Computed values

HSE run on NaSm3SiTe3S4 (P6_3) finished: mass density = 5.54 g/cm3, energy relative to competing phases = 71 meV atom⁻¹
r²SCAN run on Sm6CrO12 (R-3) finished: mass density = 7.06 g/cm3, energy relative to competing phases = 116 meV atom⁻¹